Relaxed structures from a DFT study of these cases:
- tetrakis(ethylmethylamido)hafnium adsorbed on bare TiC(100)
- the reaction Hf(NEtMe)4 → Hf(NEtMe)3* + NEtMe* (Hf(NEtMe)4 = tetrakis(ethylmethylamido)hafnium) on bare TiC(100)
- the reaction Hf(NEtMe)4 → C12H31HfN4* + H* (by C-H scission; Hf(NEtMe)4 = tetrakis(ethylmethylamido)hafnium) on bare TiC(100)

They can include metastable forms and reference structures, such as a clean host or a free molecule. Learned potentials proposed many of the starting structures, and made any amorphous part.

A slab (52 C and 52 Ti atoms), relaxed in r2SCAN+rVV10 with the first 52 atoms held:
104
Lattice="11.0156 0 0 0 11.0156 0 0 0 30" pbc="T T F"
C 0 0 6
Ti 2.118 0.424 6
C 4.237 0.847 6
Ti 6.355 1.271 6
C 8.473 1.695 6
Ti 10.592 2.118 6
C 1.695 2.542 6
Ti 3.813 2.966 6
C 5.931 3.389 6
Ti 8.05 3.813 6
C 10.168 4.237 6
Ti 1.271 4.66 6
C 3.389 5.084 6
Ti 5.508 5.508 6
C 7.626 5.931 6
Ti 9.745 6.355 6
C 0.847 6.779 6
Ti 2.966 7.203 6
C 5.084 7.626 6
Ti 7.203 8.05 6
C 9.321 8.473 6
Ti 0.424 8.897 6
C 2.542 9.321 6
Ti 4.66 9.745 6
C 6.779 10.168 6
Ti 8.897 10.592 6
Ti 0 0 8.16
C 2.118 0.424 8.16
Ti 4.237 0.847 8.16
C 6.355 1.271 8.16
Ti 8.473 1.695 8.16
C 10.592 2.118 8.16
Ti 1.695 2.542 8.16
C 3.813 2.966 8.16
Ti 5.931 3.389 8.16
C 8.05 3.813 8.16
Ti 10.168 4.237 8.16
C 1.271 4.66 8.16
Ti 3.389 5.084 8.16
C 5.508 5.508 8.16
Ti 7.626 5.931 8.16
C 9.745 6.355 8.16
Ti 0.847 6.779 8.16
C 2.966 7.203 8.16
Ti 5.084 7.626 8.16
C 7.203 8.05 8.16
Ti 9.321 8.473 8.16
C 0.424 8.897 8.16
Ti 2.542 9.321 8.16
C 4.66 9.745 8.16
Ti 6.779 10.168 8.16
C 8.897 10.592 8.16
C 0 0 10.32
Ti 2.118 0.424 10.298
C 4.237 0.847 10.32
Ti 6.355 1.271 10.298
C 8.474 1.695 10.32
Ti 10.592 2.119 10.298
C 1.695 2.542 10.32
Ti 3.813 2.966 10.298
C 5.932 3.39 10.32
Ti 8.05 3.813 10.298
C 10.168 4.237 10.32
Ti 1.271 4.66 10.298
C 3.39 5.084 10.32
Ti 5.508 5.508 10.298
C 7.626 5.932 10.32
Ti 9.744 6.355 10.298
C 0.847 6.779 10.32
Ti 2.966 7.203 10.298
C 5.084 7.626 10.32
Ti 7.202 8.05 10.298
C 9.321 8.473 10.32
Ti 0.424 8.897 10.299
C 2.542 9.32 10.32
Ti 4.66 9.745 10.298
C 6.779 10.168 10.32
Ti 8.897 10.592 10.298
Ti 0 0 12.399
Ti 4.237 0.847 12.399
Ti 8.473 1.695 12.399
Ti 1.695 2.542 12.399
Ti 5.932 3.39 12.4
Ti 10.168 4.237 12.399
Ti 3.39 5.084 12.399
Ti 7.626 5.932 12.399
Ti 0.847 6.779 12.399
Ti 5.084 7.627 12.399
Ti 9.321 8.474 12.4
Ti 2.542 9.321 12.399
Ti 6.779 10.168 12.4
C 2.118 0.424 12.502
C 6.355 1.271 12.503
C 10.591 2.119 12.503
C 3.813 2.966 12.502
C 8.05 3.813 12.502
C 1.271 4.66 12.501
C 5.508 5.508 12.503
C 9.744 6.355 12.503
C 2.966 7.202 12.502
C 7.202 8.05 12.503
C 0.424 8.897 12.501
C 4.66 9.745 12.502
C 8.897 10.592 12.502

A slab (64 C, 32 H, 1 Hf, 4 N and 52 Ti atoms), relaxed in r2SCAN+rVV10 with the first 52 atoms held:
153
Lattice="11.0156 0 0 0 11.0156 0 0 0 30" pbc="T T F"
C 0 0 6
Ti 2.118 0.424 6
C 4.237 0.847 6
Ti 6.355 1.271 6
C 8.474 1.695 6
Ti 10.592 2.118 6
C 1.695 2.542 6
Ti 3.813 2.966 6
C 5.932 3.389 6
Ti 8.05 3.813 6
C 10.168 4.237 6
Ti 1.271 4.66 6
C 3.389 5.084 6
Ti 5.508 5.508 6
C 7.626 5.932 6
Ti 9.745 6.355 6
C 0.847 6.779 6
Ti 2.966 7.203 6
C 5.084 7.626 6
Ti 7.203 8.05 6
C 9.321 8.474 6
Ti 0.424 8.897 6
C 2.542 9.321 6
Ti 4.66 9.745 6
C 6.779 10.168 6
Ti 8.897 10.592 6
Ti 0 0 8.16
C 2.118 0.424 8.16
Ti 4.237 0.847 8.16
C 6.355 1.271 8.16
Ti 8.474 1.695 8.16
C 10.592 2.118 8.16
Ti 1.695 2.542 8.16
C 3.813 2.966 8.16
Ti 5.932 3.389 8.16
C 8.05 3.813 8.16
Ti 10.168 4.237 8.16
C 1.271 4.66 8.16
Ti 3.389 5.084 8.16
C 5.508 5.508 8.16
Ti 7.626 5.932 8.16
C 9.745 6.355 8.16
Ti 0.847 6.779 8.16
C 2.966 7.203 8.16
Ti 5.084 7.626 8.16
C 7.203 8.05 8.16
Ti 9.321 8.474 8.16
C 0.424 8.897 8.16
Ti 2.542 9.321 8.16
C 4.66 9.745 8.16
Ti 6.779 10.168 8.16
C 8.897 10.592 8.16
C 11.013 0.001 10.312
Ti 2.119 0.425 10.289
C 4.238 0.846 10.316
Ti 6.358 1.271 10.292
C 8.478 1.698 10.318
Ti 10.588 2.134 10.305
C 1.692 2.542 10.316
Ti 3.814 2.963 10.286
C 5.932 3.385 10.311
Ti 8.068 3.826 10.32
C 10.164 4.248 10.338
Ti 1.25 4.658 10.308
C 3.389 5.083 10.303
Ti 5.509 5.506 10.294
C 7.634 5.933 10.333
Ti 9.729 6.35 10.331
C 0.835 6.776 10.326
Ti 2.969 7.204 10.282
C 5.081 7.628 10.313
Ti 7.221 8.043 10.318
C 9.32 8.466 10.335
Ti 0.407 8.894 10.304
C 2.546 9.322 10.308
Ti 4.661 9.744 10.291
C 6.784 10.167 10.32
Ti 8.901 10.582 10.302
Ti 0.004 0.009 12.379
Ti 4.237 0.844 12.395
Ti 8.477 1.692 12.386
Ti 1.703 2.538 12.383
Ti 5.925 3.376 12.38
Ti 3.386 5.078 12.368
Ti 0.874 6.788 12.378
Ti 5.07 7.632 12.381
Ti 2.541 9.325 12.377
Ti 6.779 10.171 12.39
C 2.121 0.422 12.496
C 6.355 1.268 12.5
C 10.596 2.11 12.504
C 3.812 2.961 12.499
C 8.045 3.792 12.506
C 1.297 4.659 12.47
C 5.482 5.498 12.451
Ti 7.556 5.921 12.471
C 2.96 7.2 12.495
C 7.185 8.063 12.506
Ti 9.338 8.485 12.533
C 0.448 8.901 12.452
C 4.661 9.746 12.501
C 8.903 10.603 12.505
Ti 10.181 4.239 12.582
C 9.73 6.366 12.668
H 5.988 4.103 14.704
H 6.06 7.608 14.746
H 1.428 8.248 14.743
H 10.825 10.22 14.697
H 0.82 2.094 14.827
N 10.421 4.523 14.918
N 7.186 5.836 14.891
H 1.538 4.721 14.966
H 5.119 6.144 14.961
N 9.609 8.507 14.975
H 7.688 3.776 15.084
H 0.675 6.221 15.061
Hf 9.233 6.363 15.055
H 8.275 10.15 15.098
H 9.42 2.702 15.151
H 7.495 8.587 15.157
C 6.864 4.457 15.277
C 6.028 6.661 15.297
C 0.632 5.163 15.391
C 10.714 9.383 15.409
C 8.377 9.129 15.492
C 1.05 8.743 15.64
C 10.204 3.265 15.666
C 0.413 2.371 15.804
H 1.772 9.519 15.91
H 0.124 1.442 16.301
H 6.574 4.387 16.33
H 10.413 9.873 16.346
H 1.202 2.835 16.398
H 0.686 5.176 16.486
H 1.018 8.014 16.451
H 8.373 9.179 16.588
H 9.841 3.479 16.678
C 5.916 6.955 16.79
H 5.062 7.616 16.959
N 9.316 6.423 17.153
H 6.816 7.439 17.17
H 8.248 4.609 17.327
H 5.749 6.049 17.373
H 10.125 8.314 17.469
C 8.746 5.349 17.948
C 9.828 7.446 18.05
H 0.824 6.658 18.307
H 9.497 4.81 18.543
H 7.997 5.74 18.656
H 9.016 7.782 18.721
C 11.013 7.023 18.921
H 0.358 7.876 19.5
H 10.747 6.237 19.628

A slab (64 C, 32 H, 1 Hf, 4 N and 52 Ti atoms), relaxed in r2SCAN+rVV10 with the first 52 atoms held:
153
Lattice="11.0156 0 0 0 11.0156 0 0 0 30" pbc="T T F"
C 0 0 6
Ti 2.118 0.424 6
C 4.237 0.847 6
Ti 6.355 1.271 6
C 8.474 1.695 6
Ti 10.592 2.118 6
C 1.695 2.542 6
Ti 3.813 2.966 6
C 5.932 3.389 6
Ti 8.05 3.813 6
C 10.168 4.237 6
Ti 1.271 4.66 6
C 3.389 5.084 6
Ti 5.508 5.508 6
C 7.626 5.932 6
Ti 9.745 6.355 6
C 0.847 6.779 6
Ti 2.966 7.203 6
C 5.084 7.626 6
Ti 7.203 8.05 6
C 9.321 8.474 6
Ti 0.424 8.897 6
C 2.542 9.321 6
Ti 4.66 9.745 6
C 6.779 10.168 6
Ti 8.897 10.592 6
Ti 0 0 8.16
C 2.118 0.424 8.16
Ti 4.237 0.847 8.16
C 6.355 1.271 8.16
Ti 8.474 1.695 8.16
C 10.592 2.118 8.16
Ti 1.695 2.542 8.16
C 3.813 2.966 8.16
Ti 5.932 3.389 8.16
C 8.05 3.813 8.16
Ti 10.168 4.237 8.16
C 1.271 4.66 8.16
Ti 3.389 5.084 8.16
C 5.508 5.508 8.16
Ti 7.626 5.932 8.16
C 9.745 6.355 8.16
Ti 0.847 6.779 8.16
C 2.966 7.203 8.16
Ti 5.084 7.626 8.16
C 7.203 8.05 8.16
Ti 9.321 8.474 8.16
C 0.424 8.897 8.16
Ti 2.542 9.321 8.16
C 4.66 9.745 8.16
Ti 6.779 10.168 8.16
C 8.897 10.592 8.16
C 11.01 0.005 10.321
Ti 2.131 0.429 10.309
C 4.243 0.845 10.336
Ti 6.356 1.253 10.338
C 8.463 1.69 10.341
Ti 10.577 2.114 10.304
C 1.694 2.539 10.315
Ti 3.816 2.946 10.306
C 5.93 3.376 10.324
Ti 8.052 3.792 10.303
C 10.171 4.234 10.311
Ti 1.271 4.66 10.289
C 3.388 5.088 10.308
Ti 5.504 5.51 10.28
C 7.627 5.933 10.297
Ti 9.75 6.357 10.283
C 0.85 6.781 10.313
Ti 2.967 7.204 10.29
C 5.083 7.624 10.314
Ti 7.205 8.052 10.292
C 9.326 8.475 10.31
Ti 0.424 8.9 10.291
C 2.545 9.326 10.322
Ti 4.667 9.764 10.322
C 6.779 10.175 10.34
Ti 8.885 10.61 10.321
Ti -0.001 0.003 12.39
Ti 1.682 2.552 12.386
Ti 5.918 3.419 12.374
C 8.056 3.843 12.44
Ti 10.172 4.248 12.378
Ti 3.385 5.085 12.378
Ti 7.632 5.926 12.354
Ti 0.853 6.778 12.389
Ti 5.08 7.61 12.382
Ti 9.339 8.462 12.379
Ti 2.537 9.318 12.392
C 2.099 0.425 12.499
C 10.596 2.13 12.516
C 3.805 2.996 12.473
C 1.272 4.668 12.491
C 5.51 5.502 12.495
C 9.75 6.351 12.488
C 2.965 7.202 12.501
C 7.214 8.019 12.451
C 0.428 8.895 12.499
C 4.652 9.723 12.528
Ti 6.804 10.089 12.48
C 8.921 10.585 12.522
Ti 4.215 0.857 12.563
Ti 8.463 1.724 12.569
C 6.345 1.256 12.659
H 8.958 7.898 14.573
H 1.755 2.237 14.682
H 6.302 3.324 14.788
H 7.775 4.254 14.805
N 4.212 1.054 14.884
N 8.053 2.129 14.899
H 4.228 3.144 14.914
H 6.586 7.687 14.904
N 6.927 9.774 14.939
Hf 6.371 0.769 15.026
H 5.131 8.674 14.963
H 9.983 1.363 15.116
H 10.307 3.817 15.067
H 8.895 10.476 15.082
H 2.389 11.003 15.085
C 7.32 3.353 15.228
H 3.827 10.014 15.219
C 6.155 8.598 15.332
C 3.791 2.332 15.497
C 9.001 8.399 15.547
C 3.411 10.988 15.479
C 2.29 2.559 15.585
C 8.27 9.735 15.584
C 9.298 1.993 15.691
H 2.078 3.616 15.745
H 10.051 8.549 15.804
C 10.001 3.307 15.988
H 7.165 3.494 16.3
H 8.576 7.683 16.253
H 1.841 1.99 16.401
H 6.125 8.474 16.422
H 4.201 2.387 16.517
H 3.359 0.054 16.57
H 9.105 1.465 16.634
H 10.903 3.114 16.567
H 9.382 3.996 16.563
H 8.17 10.036 16.637
N 6.411 0.948 17.128
H 5.253 10.19 17.103
H 7.785 2.419 17.729
C 5.699 10.891 17.807
H 5.58 3.515 17.998
C 6.959 1.84 18.139
H 4.88 0.238 18.444
H 6.377 10.311 18.455
C 5.947 2.812 18.75
H 7.399 1.237 18.95
H 5.085 2.29 19.167
H 6.408 3.388 19.556

A slab (64 C, 32 H, 1 Hf, 4 N and 52 Ti atoms), relaxed in r2SCAN+rVV10 with the first 52 atoms held:
153
Lattice="11.0156 0 0 0 11.0156 0 0 0 30" pbc="T T F"
C 0 0 6
Ti 2.118 0.424 6
C 4.237 0.847 6
Ti 6.355 1.271 6
C 8.474 1.695 6
Ti 10.592 2.118 6
C 1.695 2.542 6
Ti 3.813 2.966 6
C 5.932 3.389 6
Ti 8.05 3.813 6
C 10.168 4.237 6
Ti 1.271 4.66 6
C 3.389 5.084 6
Ti 5.508 5.508 6
C 7.626 5.932 6
Ti 9.745 6.355 6
C 0.847 6.779 6
Ti 2.966 7.203 6
C 5.084 7.626 6
Ti 7.203 8.05 6
C 9.321 8.474 6
Ti 0.424 8.897 6
C 2.542 9.321 6
Ti 4.66 9.745 6
C 6.779 10.168 6
Ti 8.897 10.592 6
Ti 0 0 8.16
C 2.118 0.424 8.16
Ti 4.237 0.847 8.16
C 6.355 1.271 8.16
Ti 8.474 1.695 8.16
C 10.592 2.118 8.16
Ti 1.695 2.542 8.16
C 3.813 2.966 8.16
Ti 5.932 3.389 8.16
C 8.05 3.813 8.16
Ti 10.168 4.237 8.16
C 1.271 4.66 8.16
Ti 3.389 5.084 8.16
C 5.508 5.508 8.16
Ti 7.626 5.932 8.16
C 9.745 6.355 8.16
Ti 0.847 6.779 8.16
C 2.966 7.203 8.16
Ti 5.084 7.626 8.16
C 7.203 8.05 8.16
Ti 9.321 8.474 8.16
C 0.424 8.897 8.16
Ti 2.542 9.321 8.16
C 4.66 9.745 8.16
Ti 6.779 10.168 8.16
C 8.897 10.592 8.16
Ti 2.116 0.423 10.293
C 4.235 0.846 10.316
Ti 6.354 1.27 10.287
C 8.476 1.695 10.308
Ti 10.593 2.119 10.292
C 1.692 2.54 10.316
Ti 3.811 2.965 10.291
C 5.929 3.388 10.309
Ti 8.059 3.817 10.297
C 10.17 4.249 10.338
Ti 1.262 4.676 10.315
C 3.39 5.084 10.313
Ti 5.506 5.507 10.287
C 7.638 5.938 10.325
Ti 9.759 6.376 10.319
C 0.837 6.778 10.341
Ti 2.955 7.198 10.303
C 5.084 7.626 10.305
Ti 7.22 8.051 10.306
C 9.327 8.465 10.335
Ti 0.41 8.877 10.329
C 2.541 9.319 10.317
Ti 4.659 9.746 10.288
C 6.779 10.168 10.313
Ti 8.901 10.58 10.306
C 11.013 11.015 10.322
Ti 0.002 0.006 12.391
Ti 4.235 0.849 12.394
Ti 8.47 1.692 12.376
Ti 1.693 2.542 12.388
Ti 5.934 3.382 12.375
C 8.048 3.803 12.448
Ti 10.161 4.228 12.428
Ti 3.406 5.073 12.387
Ti 7.609 5.927 12.39
Ti 5.087 7.63 12.367
Ti 2.55 9.324 12.384
Ti 6.768 10.176 12.383
C 2.119 0.423 12.503
C 6.353 1.275 12.496
C 10.588 2.122 12.515
C 3.816 2.959 12.495
C 1.281 4.635 12.492
C 5.518 5.504 12.49
C 2.992 7.204 12.471
C 7.18 8.052 12.475
C 0.443 8.909 12.518
C 4.662 9.745 12.498
C 8.881 10.613 12.474
Ti 0.887 6.776 12.551
Ti 9.296 8.495 12.557
C 9.743 6.365 12.7
H 3.584 5.694 14.534
H 7.159 5.321 14.778
H 0.003 9.772 14.839
H 7.325 9.766 14.843
H 7.569 3.633 14.865
N 1.109 6.689 14.909
H 6.669 7.323 14.864
H 2.929 7.772 14.92
N 9.168 8.714 14.876
H 9.577 10.786 14.888
H 1.153 4.6 14.992
H 1.497 8.761 15.141
Hf 10.003 6.724 15.244
C 10.019 9.855 15.266
C 7.642 4.577 15.426
C 3.145 5.243 15.434
C 1.941 7.799 15.393
H 3.398 4.183 15.459
C 1.633 5.435 15.506
C 7.854 9.03 15.477
H 9.768 2.918 15.596
N 9.047 4.913 15.599
C 6.961 7.849 15.773
C 9.742 3.806 16.246
H 3.663 5.738 16.259
H 6.049 8.191 16.269
H 5.785 4.112 16.386
H 8.036 9.549 16.428
H 10.094 9.946 16.354
H 10.767 4.073 16.494
H 7.462 7.157 16.456
H 2.085 7.75 16.477
H 1.343 5.406 16.567
C 6.783 4.441 16.685
H 9.263 3.512 17.188
H 6.675 5.379 17.23
H 0.412 8.702 17.205
N 10.178 7.027 17.312
H 7.178 3.691 17.37
H 8.749 5.596 17.885
C 10.937 8.091 17.961
C 9.447 6.293 18.334
H 1.638 6.87 18.498
H 10.246 8.765 18.498
H 10.107 5.719 18.997
H 8.873 6.982 18.976
C 0.984 7.616 18.955
H 1.599 8.459 19.277
H 0.542 7.172 19.847

A slab (64 C, 32 H, 1 Hf, 4 N and 52 Ti atoms), relaxed in r2SCAN+rVV10 with the first 52 atoms held:
153
Lattice="11.0156 0 0 0 11.0156 0 0 0 30" pbc="T T F"
C 0 0 6
Ti 2.118 0.424 6
C 4.237 0.847 6
Ti 6.355 1.271 6
C 8.474 1.695 6
Ti 10.592 2.118 6
C 1.695 2.542 6
Ti 3.813 2.966 6
C 5.932 3.389 6
Ti 8.05 3.813 6
C 10.168 4.237 6
Ti 1.271 4.66 6
C 3.389 5.084 6
Ti 5.508 5.508 6
C 7.626 5.932 6
Ti 9.745 6.355 6
C 0.847 6.779 6
Ti 2.966 7.203 6
C 5.084 7.626 6
Ti 7.203 8.05 6
C 9.321 8.474 6
Ti 0.424 8.897 6
C 2.542 9.321 6
Ti 4.66 9.745 6
C 6.779 10.168 6
Ti 8.897 10.592 6
Ti 0 0 8.16
C 2.118 0.424 8.16
Ti 4.237 0.847 8.16
C 6.355 1.271 8.16
Ti 8.474 1.695 8.16
C 10.592 2.118 8.16
Ti 1.695 2.542 8.16
C 3.813 2.966 8.16
Ti 5.932 3.389 8.16
C 8.05 3.813 8.16
Ti 10.168 4.237 8.16
C 1.271 4.66 8.16
Ti 3.389 5.084 8.16
C 5.508 5.508 8.16
Ti 7.626 5.932 8.16
C 9.745 6.355 8.16
Ti 0.847 6.779 8.16
C 2.966 7.203 8.16
Ti 5.084 7.626 8.16
C 7.203 8.05 8.16
Ti 9.321 8.474 8.16
C 0.424 8.897 8.16
Ti 2.542 9.321 8.16
C 4.66 9.745 8.16
Ti 6.779 10.168 8.16
C 8.897 10.592 8.16
Ti 2.115 0.423 10.29
C 4.234 0.848 10.314
Ti 6.354 1.271 10.287
C 8.476 1.696 10.311
Ti 10.587 2.134 10.307
C 1.688 2.545 10.322
Ti 3.811 2.968 10.292
C 5.927 3.389 10.305
Ti 8.072 3.82 10.307
C 10.169 4.248 10.338
Ti 1.252 4.668 10.325
C 3.392 5.083 10.312
Ti 5.504 5.505 10.282
C 7.642 5.935 10.327
Ti 9.761 6.354 10.331
C 0.841 6.773 10.342
Ti 2.965 7.2 10.294
C 5.085 7.627 10.301
Ti 7.223 8.051 10.305
C 9.326 8.463 10.339
Ti 0.408 8.883 10.321
C 2.542 9.324 10.311
Ti 4.659 9.748 10.285
C 6.78 10.169 10.312
Ti 8.899 10.58 10.301
C 11.011 11.013 10.317
Ti 11.011 0.005 12.381
Ti 4.235 0.85 12.391
Ti 8.462 1.688 12.378
Ti 1.693 2.536 12.389
Ti 5.933 3.385 12.369
Ti 3.408 5.078 12.395
Ti 7.597 5.93 12.382
Ti 5.09 7.634 12.36
Ti 2.552 9.332 12.378
Ti 6.769 10.173 12.382
C 2.116 0.422 12.501
C 6.347 1.271 12.487
C 10.586 2.102 12.506
C 3.813 2.959 12.496
C 8.02 3.804 12.455
C 1.29 4.645 12.525
C 5.519 5.508 12.487
Ti 0.929 6.786 12.481
C 2.996 7.208 12.456
C 7.181 8.051 12.468
Ti 9.307 8.479 12.548
C 0.431 8.913 12.495
C 4.661 9.745 12.497
C 8.879 10.601 12.494
Ti 10.157 4.23 12.587
C 9.756 6.361 12.698
H 3.152 4.63 14.599
H 1.52 9.065 14.647
H 7.82 4.438 14.684
H 8.455 1.921 14.752
H 6.942 6.66 14.765
N 9.895 4.294 14.897
H 3.912 6.224 14.92
H 7.181 9.192 14.946
H 0.827 3.504 15.024
N 1.258 6.993 14.966
H 3.013 8.173 14.98
N 9.155 8.421 14.983
H 10.829 9.74 15.011
H 9.259 10.533 14.982
Hf 10.241 6.508 15.062
C 1.949 8.253 15.235
H 10.591 2.316 15.26
C 3.275 5.441 15.33
C 8.527 4.014 15.4
C 9.81 9.679 15.39
C 10.864 3.351 15.482
C 8.164 2.549 15.602
C 7.795 8.505 15.551
H 7.084 2.45 15.725
C 7.075 7.185 15.716
C 1.923 5.96 15.799
H 1.257 5.109 15.919
H 6.07 7.356 16.111
H 3.81 4.983 16.167
H 1.882 8.527 16.297
H 8.344 4.522 16.354
H 7.603 6.539 16.422
H 8.651 2.119 16.48
H 7.868 8.966 16.548
H 9.831 9.794 16.481
H 10.969 3.456 16.569
H 2.031 6.379 16.808
H 10.869 8.288 17.07
N 10.187 6.29 17.151
H 9.501 4.399 17.716
C 10.549 7.543 17.796
C 9.919 5.294 18.173
H 0.911 4.478 18.354
H 9.708 7.977 18.362
H 0.37 7.43 18.497
H 9.145 5.672 18.866
C 0.118 4.861 19
H 0.532 5.676 19.594
H 10.846 4.067 19.693

A slab (64 C, 32 H, 1 Hf, 4 N and 52 Ti atoms), relaxed in r2SCAN+rVV10 with the first 52 atoms held:
153
Lattice="11.0156 0 0 0 11.0156 0 0 0 30" pbc="T T F"
C 0 0 6
Ti 2.118 0.424 6
C 4.237 0.847 6
Ti 6.355 1.271 6
C 8.474 1.695 6
Ti 10.592 2.118 6
C 1.695 2.542 6
Ti 3.813 2.966 6
C 5.932 3.389 6
Ti 8.05 3.813 6
C 10.168 4.237 6
Ti 1.271 4.66 6
C 3.389 5.084 6
Ti 5.508 5.508 6
C 7.626 5.932 6
Ti 9.745 6.355 6
C 0.847 6.779 6
Ti 2.966 7.203 6
C 5.084 7.626 6
Ti 7.203 8.05 6
C 9.321 8.474 6
Ti 0.424 8.897 6
C 2.542 9.321 6
Ti 4.66 9.745 6
C 6.779 10.168 6
Ti 8.897 10.592 6
Ti 0 0 8.16
C 2.118 0.424 8.16
Ti 4.237 0.847 8.16
C 6.355 1.271 8.16
Ti 8.474 1.695 8.16
C 10.592 2.118 8.16
Ti 1.695 2.542 8.16
C 3.813 2.966 8.16
Ti 5.932 3.389 8.16
C 8.05 3.813 8.16
Ti 10.168 4.237 8.16
C 1.271 4.66 8.16
Ti 3.389 5.084 8.16
C 5.508 5.508 8.16
Ti 7.626 5.932 8.16
C 9.745 6.355 8.16
Ti 0.847 6.779 8.16
C 2.966 7.203 8.16
Ti 5.084 7.626 8.16
C 7.203 8.05 8.16
Ti 9.321 8.474 8.16
C 0.424 8.897 8.16
Ti 2.542 9.321 8.16
C 4.66 9.745 8.16
Ti 6.779 10.168 8.16
C 8.897 10.592 8.16
C 0 0 10.316
Ti 2.117 0.423 10.292
C 4.235 0.847 10.316
Ti 6.351 1.272 10.286
C 8.473 1.695 10.303
Ti 10.595 2.116 10.285
C 1.695 2.538 10.312
Ti 3.813 2.966 10.292
C 5.929 3.39 10.313
Ti 8.052 3.822 10.299
C 10.171 4.248 10.327
Ti 1.266 4.679 10.311
C 3.389 5.086 10.318
Ti 5.511 5.51 10.295
C 7.637 5.937 10.336
Ti 9.758 6.375 10.325
C 0.84 6.778 10.335
Ti 2.952 7.197 10.309
C 5.086 7.625 10.313
Ti 7.215 8.045 10.308
C 9.325 8.467 10.334
Ti 0.416 8.876 10.324
C 2.54 9.317 10.32
Ti 4.659 9.743 10.29
C 6.775 10.168 10.311
Ti 8.898 10.585 10.297
Ti 0.002 0.007 12.384
Ti 4.234 0.848 12.395
Ti 8.466 1.693 12.365
Ti 1.695 2.54 12.383
Ti 5.933 3.386 12.386
Ti 10.171 4.211 12.388
Ti 3.403 5.076 12.392
Ti 7.631 5.923 12.438
Ti 5.085 7.627 12.379
Ti 2.547 9.32 12.388
Ti 6.766 10.179 12.38
C 2.118 0.422 12.502
C 6.351 1.275 12.497
C 10.588 2.119 12.498
C 3.814 2.962 12.499
C 8.043 3.802 12.456
C 1.276 4.631 12.484
C 5.513 5.508 12.5
C 2.987 7.205 12.494
C 7.186 8.057 12.493
Ti 9.297 8.519 12.497
C 0.438 8.907 12.513
C 4.66 9.747 12.499
C 8.879 10.615 12.452
Ti 0.862 6.768 12.579
C 9.742 6.372 12.66
H 3.46 5.702 14.625
H 0.025 9.978 14.706
H 8.907 3.303 14.761
H 7.43 10.005 14.84
H 9.576 10.965 14.821
H 1.131 4.494 14.927
N 0.908 6.574 14.892
H 6.748 7.571 14.911
H 6.779 3.995 14.99
N 9.223 8.89 14.951
H 10.279 4.356 15.089
H 2.622 7.816 15.051
Hf 9.757 6.83 15.19
C 10.073 10.065 15.204
H 6.326 5.658 15.274
H 1.1 8.654 15.254
C 9.255 4.109 15.422
N 8.383 5.267 15.353
C 3.008 5.284 15.535
C 1.484 5.351 15.5
C 1.616 7.723 15.477
C 7.911 9.273 15.518
H 3.336 4.249 15.643
C 7.001 4.876 15.619
C 6.966 8.135 15.819
H 6.02 8.53 16.196
H 10.242 10.22 16.275
H 9.375 3.697 16.434
H 3.437 5.865 16.354
H 8.093 9.826 16.45
H 1.108 5.257 16.532
H 7.38 7.469 16.582
H 1.71 7.626 16.563
H 5.61 4.166 17.086
C 6.643 4.518 17.061
N 9.989 6.933 17.269
H 10.971 8.774 17.261
H 7.27 3.718 17.46
H 8.958 5.172 17.743
H 6.724 5.381 17.723
C 10.545 8.078 17.981
C 9.506 5.965 18.234
H 9.73 8.623 18.493
H 1.372 7.1 18.608
H 10.318 5.502 18.812
H 8.826 6.436 18.965
C 0.603 7.756 19.023
H 1.084 8.678 19.356
H 0.187 7.266 19.903
